Calculated properties

| formula | space group | system | theory | remark | surface energy [J/m²] | experiment |
|---|---|---|---|---|---|---|
| IrPtSi₂(010) surface | Pmc2₁, No. 26 | slab thickness = 12.0 Å | PBEsol | - | 2.43 | - |
| RuB₂(100) surface | Pmmn, No. 59 | slab thickness = 10.0 Å | PET-MAD-S 1.6 (machine-learned potential) | - | 2.91 | - |
| InAl₄P₃As₂(010) surface | Cm, No. 8 | slab thickness = 8.0 Å | r²SCAN | doubtful: it includes the strain energy of another functional's geometry | 0.86 | - |
| MgZn₂S₃(112̄0) surface | R3m, No. 160 | slab thickness = 7.7 Å | PET-OMat-S+D3(BJ) (machine-learned potential) | - | 0.65 | - |
| thenardite (Na₂SO₄) | Fddd, No. 70 | (001) surface plane, slab thickness = 12.3 Å | PBEsol | - | 0.32 | - |
| cubic TaC(110) surface | - | slab thickness = 14.3 Å | SCAN | doubtful: it includes the strain energy of another functional's geometry | 3.40 | TaC (phase not stated): mean surface energy = 1.29 J/m² (1373 K) |
| Sr2Ca2SiGe | Pmn21 | (100) surface, 9.8 Å film | PBEsol | - | 0.78 | - |
| YSc₂Al₂N₅(100) surface | C2/m, No. 12 | slab thickness = 9.2 Å | PET-MAD-S 1.6+D3(BJ) (machine-learned potential) | - | 3.49 | - |
| SnSi₂CGe₂(010) surface | Imm2, No. 44 | slab thickness = 5.8 Å | PBEsol | - | 1.03 | - |
| KHg₂(110) surface | Imma, No. 74 | slab thickness = 10.8 Å | r²SCAN+D3(BJ) | doubtful: it includes the strain energy of another functional's geometry | 0.42 | - |
| CuZnSe₂(112̄0) surface | R3m, No. 160 | slab thickness = 7.9 Å | SevenNet-0 (machine-learned potential) | - | 0.34 | - |
| NaTh₃(111) surface | Pm3̄m, No. 221 | slab thickness = 8.6 Å | PBEsol | - | 0.99 | - |